Calculated properties

Formula	System	Functional	Remark	Free energy of the hydrogen-transfer transition state TS2 with respect to the isolated reactants at 25 °C [kJ mol⁻¹]
the aqueous cleavage of the Si-O bond of Si(OH)3-OAl(OH)2(H2O) (a cluster model of a silicate of Al) by water	3 further explicit waters, in pure water, associative path	ωB97M-V/C-PCM//B3LYP-D4	this method missed its lab check; includes the metal's uptake of water; the metal may hold too few waters; forms with a further bridge, which can be much lower, were left out	56.2